First-principles data

V_O+H complex in a-SnZnO with Sn:Zn = 2:1, site mean / HISS (remark: a learned potential made the glass; not checked against measurements) / H incorporation energy per atom in the vacancy, referenced to H2 gas, charge 0 when empty and +1 when filled, Fermi level at the CBM (negative is favorable): -0.54 eV / H incorporation energy per atom in the vacancy, referenced to H2 gas, charge +2 when empty and +1 when filled, Fermi level at the CBM (negative is favorable): -0.83 eV
V_O+H complex in a-InAlO with In:Al = 2:1, site mean / r2SCAN (remark: a learned potential made the glass; not checked against measurements) / H incorporation energy per atom in the vacancy, referenced to H2 gas, charge 0 when empty and +1 when filled, Fermi level at the CBM (negative is favorable): -0.49 eV / H incorporation energy per atom in the vacancy, referenced to H2 gas, charge +2 when empty and +1 when filled, Fermi level at the CBM (negative is favorable): -0.04 eV